Relaxed structures from a DFT study of an N dangling bond (backed by three Ga) near the interface of Si3N4 on GaN(1-100)

They can include metastable forms and reference structures, such as a clean host or a free molecule. Learned potentials proposed many of the starting structures, and made any amorphous part.

A periodic cell (Ga160H35N300Si100, charge -1), relaxed in HSE06:
595
Lattice="12.7344 10.3688 0 -12.7344 10.3688 0 -0.7444 -0.0573 24.4299" pbc="T T T"
Ga -1.796 2.439 0.526
N 4.558 4.47 0.529
Ga -8.05 12.789 0.453
Ga -1.795 12.808 0.526
Ga 4.685 12.79 0.453
Ga -4.949 12.963 0.452
Ga 7.785 12.963 0.452
N 4.559 14.839 0.528
N -11.307 9.608 0.618
N 1.427 9.609 0.617
Ga 1.465 2.528 0.661
N -5.043 4.609 0.7
N 1.292 4.577 0.7
N -1.89 9.692 0.69
N 10.844 9.691 0.69
Ga 1.467 12.897 0.659
N 1.294 14.946 0.698
N -5.043 14.978 0.7
N -1.908 4.459 0.751
N -1.906 14.827 0.75
Ga -1.9 7.727 0.93
Ga 1.278 7.687 0.912
Ga -8.181 7.751 0.931
Ga 4.552 7.751 0.931
N -8 9.691 0.856
N 4.734 9.691 0.855
Ga -1.899 18.095 0.929
Ga 1.28 18.056 0.913
Ga -5.021 7.713 0.964
Ga 7.713 7.712 0.963
N -4.966 9.652 0.98
N 7.768 9.652 0.979
Ga -0.194 10.336 1.52
Ga 12.541 10.336 1.52
N -3.396 12.319 1.54
N 9.337 12.319 1.542
N -0.194 1.921 1.553
Ga 2.953 5.136 1.579
Ga -9.703 10.341 1.639
Ga 3.03 10.34 1.638
N -9.64 12.301 1.598
N -0.191 12.29 1.552
N 3.095 12.3 1.598
N -6.481 12.36 1.578
N 6.254 12.36 1.579
Ga 2.954 15.505 1.578
Ga -3.457 5.139 1.74
Ga -0.293 5.146 1.694
Ga 6.104 5.128 1.686
Ga -3.38 10.381 1.736
Ga 9.354 10.38 1.735
Ga -3.456 15.507 1.739
Ga -0.291 15.514 1.693
Ga 6.104 15.498 1.687
N -6.632 7.065 1.839
N -0.32 7.104 1.848
N 2.913 7.087 1.754
N 6.103 7.065 1.837
Ga -6.514 10.423 1.795
Ga 6.221 10.423 1.793
N -0.319 17.473 1.847
N 2.915 17.455 1.754
N -3.452 7.077 1.878
N -3.451 17.446 1.876
Ga -0.215 2.542 3.434
Ga 3.022 2.561 3.446
N 2.969 4.515 3.441
N -0.208 9.72 3.421
Ga -3.395 12.926 3.444
Ga -0.211 12.911 3.433
Ga 3.023 12.929 3.446
Ga 9.338 12.926 3.445
N 2.972 14.884 3.441
N -0.208 20.089 3.42
N -3.43 4.497 3.547
N -0.245 4.495 3.512
N -9.757 9.701 3.473
N 2.977 9.701 3.472
Ga -6.553 12.941 3.456
Ga 6.181 12.941 3.456
N -6.606 14.88 3.509
N -3.428 14.867 3.546
N -0.241 14.863 3.51
N 6.128 14.88 3.51
Ga 2.938 7.736 3.571
Ga -6.605 7.753 3.623
Ga -3.424 7.753 3.649
Ga -0.257 7.761 3.621
Ga 6.129 7.751 3.621
Ga 9.312 7.752 3.647
N -6.567 9.716 3.587
N -3.379 9.716 3.552
N 6.167 9.715 3.585
N 9.356 9.716 3.551
Ga -0.255 18.13 3.62
Ga 2.939 18.106 3.572
N -1.799 1.928 4.39
N 1.396 1.934 4.363
Ga 1.37 5.141 4.405
Ga 4.535 5.154 4.433
Ga -11.358 10.349 4.382
Ga -1.772 10.348 4.425
Ga 1.376 10.348 4.382
Ga 4.552 10.35 4.442
Ga 10.963 10.348 4.424
Ga -8.181 10.351 4.445
N -8.144 12.302 4.406
N -4.972 12.304 4.407
N -1.795 12.297 4.385
N 1.401 12.303 4.366
N 4.592 12.301 4.409
N 7.761 12.303 4.41
Ga 1.372 15.51 4.405
Ga 4.536 15.525 4.433
Ga -1.825 5.143 4.463
Ga -5.018 5.155 4.465
N -8.211 7.109 4.495
N -5.022 7.106 4.529
N -1.833 7.1 4.533
N 1.352 7.101 4.48
N 4.523 7.109 4.493
N 7.713 7.106 4.526
Ga -4.972 10.355 4.474
Ga 7.763 10.354 4.472
Ga -5.017 15.522 4.463
Ga -1.823 15.512 4.461
N -1.831 17.469 4.531
N 1.353 17.469 4.48
Ga 1.383 2.56 6.232
N -11.359 9.703 6.226
N 1.375 9.703 6.226
Ga 1.389 12.928 6.236
Ga -1.8 2.554 6.259
N -5.011 4.514 6.292
N -1.824 4.504 6.295
N 1.378 4.514 6.251
N 4.551 4.523 6.269
Ga -1.829 7.74 6.348
Ga 1.362 7.742 6.305
Ga 7.721 7.747 6.344
Ga -8.193 7.755 6.323
Ga -5.014 7.751 6.347
Ga 4.541 7.751 6.32
N -8.189 9.71 6.269
N -4.982 9.705 6.285
N -1.782 9.699 6.262
N 4.545 9.709 6.268
N 7.753 9.704 6.283
N 10.953 9.699 6.261
Ga -8.162 12.938 6.264
Ga -4.984 12.934 6.271
Ga -1.795 12.923 6.253
Ga 4.574 12.939 6.263
Ga 7.75 12.936 6.271
N -5.009 14.884 6.289
N -1.818 14.874 6.291
N 1.383 14.881 6.252
N 4.553 14.891 6.271
Ga -1.826 18.108 6.345
Ga 1.365 18.112 6.305
N -0.199 1.919 7.184
Ga -3.422 5.142 7.229
Ga -0.215 5.135 7.198
Ga 2.964 5.154 7.205
N -6.608 7.114 7.246
N -3.428 7.095 7.248
N -0.225 7.092 7.22
N 2.949 7.11 7.22
N 6.127 7.113 7.242
Ga -12.927 10.333 7.189
Ga -9.783 10.349 7.182
Ga -3.382 10.339 7.18
Ga -0.194 10.333 7.189
Ga 2.95 10.346 7.178
Ga 9.355 10.336 7.174
Ga -6.585 10.358 7.175
Ga 6.149 10.353 7.167
N -9.769 12.304 7.17
N -6.577 12.311 7.2
N -3.379 12.293 7.178
N -0.193 12.288 7.183
N 2.975 12.302 7.183
N 6.157 12.309 7.207
N 9.345 12.291 7.193
Ga -6.596 15.523 7.227
Ga -3.419 15.51 7.225
Ga -0.212 15.504 7.196
Ga 2.966 15.524 7.206
Ga 6.138 15.53 7.227
N -3.425 17.465 7.243
N -0.223 17.46 7.218
N 2.951 17.477 7.222
N -0.212 4.486 9.031
N 2.978 4.534 9.045
Ga -0.244 7.724 9.047
Ga -9.779 7.758 9.05
Ga 2.953 7.75 9.049
N -9.773 9.71 9.009
N -6.583 9.724 8.979
N -3.391 9.68 8.986
N -0.182 9.681 9.023
N 2.96 9.709 9.007
N 6.152 9.722 8.974
N 9.346 9.679 8.982
Ga -3.383 12.921 9.041
Ga -0.189 12.902 9.05
Ga 2.983 12.949 9.034
Ga -9.756 12.95 9.026
N -0.205 14.855 9.029
N 2.985 14.898 9.05
Ga -0.239 18.093 9.046
N -0.181 20.05 9.022
Ga -0.191 2.533 9.052
Ga -3.389 2.55 9.052
N -3.441 4.498 9.065
Ga -3.453 7.729 9.084
Ga -6.602 7.775 9.082
Ga 6.132 7.763 9.077
Ga -6.571 12.949 9.078
Ga 6.164 12.958 9.068
N -6.588 14.901 9.058
N -3.433 14.873 9.057
N 6.146 14.901 9.062
Ga -3.448 18.091 9.079
N -1.844 7.047 9.941
N 1.35 7.092 9.947
Ga -1.802 10.289 9.911
Ga 7.757 10.345 9.873
Ga 10.937 10.287 9.909
Ga -8.164 10.413 9.887
Ga -4.983 10.363 9.892
Ga 4.567 10.395 9.871
Ga -1.821 15.461 9.948
N -1.84 17.417 9.939
N 1.353 17.459 9.947
N -1.788 1.875 9.968
N 1.413 1.908 9.989
Ga -1.824 5.094 9.952
Ga 1.379 5.129 9.964
Ga -5.026 5.157 10.047
Ga 4.577 5.164 10.017
N -8.201 7.123 9.983
N -5.042 7.104 10.04
N 4.534 7.125 9.98
N 7.695 7.105 10.034
Ga -11.332 10.322 9.994
Ga 1.397 10.319 9.993
N -1.778 12.245 9.963
N -4.949 12.318 9.96
N 1.422 12.275 9.991
N 7.762 12.309 9.995
N -8.2 12.362 9.973
N 4.555 12.356 10.006
Ga -5.023 15.516 10.043
Ga 1.38 15.5 9.963
Ga 4.577 15.544 10.017
N 7.76 9.677 11.637
N -8.119 9.772 11.649
N 4.615 9.772 11.641
N -1.786 9.586 11.689
N 10.948 9.585 11.688
N -4.983 9.685 11.652
N -1.827 14.768 11.75
Ga -1.757 2.456 11.828
Ga 1.475 2.519 11.84
N -1.834 4.398 11.754
N 1.406 4.466 11.784
Ga -1.905 7.645 11.767
Ga 1.298 7.731 11.755
Ga -8.246 7.834 11.785
Ga 4.491 7.809 11.787
Ga -1.772 12.823 11.826
Ga 1.459 12.89 11.837
N 1.409 14.834 11.784
Ga -1.9 18.01 11.765
Ga 1.3 18.104 11.754
N -5.075 4.542 11.906
N 4.607 4.622 11.876
Ga 7.649 7.749 11.899
Ga -5.092 7.78 11.901
N -11.302 9.69 11.853
N 1.434 9.69 11.854
Ga -8.101 13.023 11.898
Ga -4.999 12.952 11.876
Ga 4.566 13.034 11.873
Ga 7.799 12.96 11.859
N -5.067 14.929 11.897
N 4.61 14.979 11.88
Ga 6.227 10.406 12.542
N -0.3 6.959 12.634
Ga 9.359 10.141 12.618
Ga -3.384 10.152 12.618
Ga -6.512 10.516 12.581
N 6.174 12.329 12.644
N -6.558 12.356 12.612
N -0.298 17.329 12.635
Ga -0.232 4.958 12.707
N 2.854 7.097 12.705
Ga -12.958 10.247 12.744
Ga -0.233 10.247 12.745
Ga -0.235 15.328 12.707
N 2.854 17.464 12.705
N -0.095 1.853 12.751
Ga -3.403 4.961 12.789
Ga 2.954 5.156 12.759
N -3.467 6.941 12.767
Ga -9.581 10.34 12.77
Ga 3.139 10.326 12.765
N -3.343 12.106 12.785
N 9.382 12.102 12.788
N -0.094 12.221 12.751
Ga -3.404 15.319 12.781
Ga 2.946 15.533 12.762
N -3.46 17.31 12.765
N -6.735 7.351 12.932
N 6.002 7.367 12.941
Ga -6.615 5.302 13.04
N -9.711 12.295 12.982
N 3.035 12.293 12.981
Ga -6.606 15.614 13.041
H 6.167 12.504 13.648
N -8.884 9.156 14.141
N 3.848 9.16 14.137
H -0.759 9.872 14.141
H -0.763 20.241 14.135
Si -10.057 7.978 14.227
Si 2.677 7.976 14.227
N -3.745 9.203 14.213
N 8.967 9.197 14.205
Si -0.293 7.414 14.301
Si -7.268 8.545 14.343
Si 5.463 8.545 14.347
Si -0.295 17.789 14.301
N -3.431 3.88 14.371
N -0.312 4.045 14.353
N 3.173 4.346 14.415
Si -3.454 7.545 14.442
N -6.343 9.935 14.375
N 6.375 9.966 14.369
N -3.42 14.255 14.368
N -0.299 14.416 14.352
N 3.176 14.713 14.413
Si -3.455 17.908 14.441
Si -3.15 2.191 14.507
Si -0.101 2.384 14.457
Si -3.157 12.56 14.499
Si -0.106 12.753 14.456
N 1.063 8.443 14.615
Si -9.816 13.029 14.645
Si 2.911 13.031 14.65
N 1.062 18.815 14.616
N -1.85 7.489 14.961
N -6.716 15.374 14.999
N 6.022 15.36 14.994
N -1.851 17.878 14.962
N -1.565 1.776 15.119
N -1.566 12.152 15.121
Si -4.85 10.038 15.183
Si 7.881 10.039 15.182
N 1.399 2.151 15.399
N 0.293 6.287 15.431
N 1.401 12.517 15.397
N 0.285 16.66 15.431
H -1.56 0.853 15.533
Si 4.481 4.416 15.526
N -4.312 6.317 15.49
H -1.563 11.228 15.533
Si 4.478 14.791 15.527
N -4.311 16.691 15.491
N -4.134 11.589 15.631
N 8.587 11.597 15.625
N 2.882 7.154 15.695
N 2.877 17.515 15.693
N -7.157 7.569 15.752
N 5.582 7.583 15.76
N -8.486 13.031 15.828
N 4.266 13.024 15.813
Si -3.555 15.05 15.849
Si -3.555 4.683 15.853
Si -0.362 4.824 15.852
H -1.794 7.254 15.943
Si -0.363 15.194 15.851
H -1.795 17.637 15.943
Si -5.975 6.303 16.03
Si 6.757 6.302 16.027
Si 1.279 7.449 16.096
Si 1.277 17.819 16.095
H -5.393 13.867 16.408
N -1.959 4.853 16.517
N -5.024 9.035 16.545
N 7.699 9.049 16.545
H 7.326 13.892 16.463
N -1.959 15.224 16.516
Si -8.535 7.118 16.69
Si 4.202 7.117 16.694
H -5.998 8.777 16.669
H 6.73 8.772 16.665
N -4.48 3.558 16.881
N -10.514 10.483 16.907
N 2.222 10.483 16.908
N -4.485 13.925 16.868
N 4.267 5.377 16.988
N 4.265 15.742 16.988
Si 1.614 1.762 17.138
H 1.574 4.865 17.122
Si 1.612 12.129 17.139
H 1.573 15.239 17.124
N 0.635 4.501 17.241
N 0.635 14.87 17.238
Si -4.084 12.249 17.283
Si 8.65 12.25 17.29
Si -8.324 12.617 17.479
Si 4.413 12.615 17.476
N 0.792 8.027 17.571
H -2.826 9.78 17.612
H 9.904 9.785 17.604
N 0.792 18.396 17.572
N -6.125 6.259 17.898
N 6.608 6.262 17.898
Si -11.701 9.726 17.863
Si 1.033 9.725 17.864
N -0.694 9.949 17.949
N -0.696 20.317 17.948
Si -4.207 9.469 17.952
Si 8.524 9.471 17.952
N -7.962 10.977 18.041
N 4.773 10.977 18.037
Si -1.871 5.338 18.126
N -8.893 8.103 18.079
N 3.842 8.102 18.082
Si -9.309 9.848 18.104
Si 3.425 9.846 18.105
N 2.838 12.895 18.144
Si -1.872 15.708 18.125
N -9.899 12.891 18.154
N -7.122 13.663 18.245
N 5.616 13.662 18.24
N 0.232 1.997 18.274
N -2.64 2.112 18.281
Si 5.372 5.093 18.25
N -1.828 7.031 18.315
N -5.002 11.037 18.3
N 7.731 11.041 18.301
N 0.233 12.367 18.274
N -2.641 12.483 18.282
Si 5.371 15.463 18.251
N -1.829 17.401 18.315
Si -0.656 8.214 18.47
Si -0.656 18.583 18.47
Si -1.238 1.049 18.709
Si 0.366 3.696 18.728
Si -1.241 11.419 18.708
Si 0.364 14.067 18.726
H 2.334 6.19 18.86
H 2.335 16.56 18.858
N -3.401 5.13 18.977
N -4.277 8.076 18.968
N 8.457 8.077 18.963
Si -6.529 10.649 19.022
Si 6.204 10.65 19.023
N -3.402 15.499 18.974
N -1.164 4.214 19.244
N -10.648 9.847 19.244
N 2.087 9.848 19.244
N -1.164 14.585 19.244
Si -5.88 7.511 19.271
Si 6.853 7.51 19.269
Si -2.777 3.516 19.409
Si -3.201 6.838 19.391
Si 3.419 7 19.409
N -6.695 9.01 19.4
N 6.04 9.011 19.4
Si -2.778 13.885 19.408
Si -3.203 17.207 19.389
Si 3.42 17.371 19.407
N 4.765 5.856 19.71
N 4.764 16.225 19.709
Si 2.75 2.888 19.867
N 1.561 4.172 19.924
H -5.232 4.353 19.895
Si -6.947 13.142 19.908
Si 5.789 13.142 19.906
Si 2.751 13.26 19.862
N 1.562 14.543 19.919
H -5.234 14.721 19.896
N -0.15 8.37 20.079
H -7.394 8.936 20.133
H 5.342 8.936 20.134
N -0.15 18.738 20.08
N -1.688 10.831 20.365
N 11.047 10.83 20.365
Si -11.255 8.925 20.52
Si 1.479 8.924 20.52
N -6.719 11.547 20.51
N 6.014 11.548 20.51
N -8.428 13.638 20.51
N 4.308 13.64 20.503
N -5.785 14.213 20.59
N 6.951 14.213 20.588
N -9.919 7.828 20.811
N 2.815 7.828 20.812
N -3.291 2.829 20.932
N -3.291 13.199 20.933
H -0.671 3.35 20.952
N -2.766 6.884 21.012
N -5.86 7.232 21.002
N 6.877 7.233 21
N -10.63 12.185 21.009
N 2.105 12.187 21.003
H -0.671 13.719 20.951
N -2.769 17.254 21.01
Si 4.775 4.802 21.112
Si 4.776 15.171 21.111
H -2.059 6.176 21.223
Si -0.865 9.509 21.167
H -2.061 16.546 21.22
Si -0.865 19.877 21.167
H -5.767 6.272 21.292
H 6.963 6.272 21.29
H -9.976 11.514 21.384
H 2.755 11.51 21.372
Si 1.745 4.979 21.47
Si 1.746 15.348 21.468
Si -2.121 1.708 21.557
N -0.647 2.539 21.56
Si -2.121 12.078 21.556
N -0.646 12.908 21.559
N -12.044 9.773 21.813
N 0.69 9.774 21.811
N 3.347 5.223 21.88
Si -4.717 13.603 21.878
Si 8.018 13.603 21.877
N 3.347 15.588 21.879
Si 0.946 2.321 22.155
Si 0.948 12.69 22.151
Si -6.851 11.382 22.297
Si 5.884 11.382 22.298
N 1.158 6.385 22.366
Si -2.961 7.826 22.387
Si -5.801 8.268 22.442
Si 6.933 8.268 22.44
N 1.159 16.754 22.364
Si -2.961 18.195 22.386
H -1.172 3.911 22.471
Si 2.62 7.442 22.5
N -1.765 9.058 22.527
H -1.172 14.279 22.47
Si 2.619 17.813 22.5
N -1.766 19.427 22.527
N -4.226 9.031 22.648
N 8.509 9.032 22.648
N 1.21 3.917 22.668
N -6.994 9.591 22.673
N 5.74 9.592 22.672
N 1.209 14.286 22.664
N -7.159 15.221 22.685
N 5.576 15.221 22.684
N -4.29 4.602 22.859
N -1.285 4.851 22.868
N -5.622 12.476 22.909
N 7.112 12.476 22.908
N -4.29 14.97 22.859
N -1.285 15.22 22.866
N -10.048 9.179 23.107
N 2.686 9.179 23.106
N -2.604 11.688 23.195
N 10.129 11.688 23.195
N -8.307 11.623 23.305
N 4.428 11.623 23.305
Si 0.327 5.195 23.433
Si 4.071 5.295 23.434
Si -2.906 10.019 23.384
Si 9.829 10.019 23.384
Si -11.521 10.076 23.385
Si 1.215 10.077 23.384
Si 0.328 15.564 23.431
Si 4.071 15.663 23.433
Si -5.744 5.334 23.523
Si -8.552 9.922 23.532
Si 4.182 9.921 23.531
Si -5.743 15.703 23.523
N 1.013 1.385 23.564
Si -2.787 5.158 23.582
N -5.845 7.031 23.647
N 6.89 7.031 23.645
N 1.018 11.755 23.561
Si -2.786 15.527 23.581
N -2.851 6.821 23.734
N -8.993 6.925 23.682
N 3.742 6.926 23.682
N -2.851 17.189 23.733
H 0.004 6.813 24.087
H 0.007 17.182 24.086
H -5.771 9.849 24.425
H 6.964 9.849 24.424
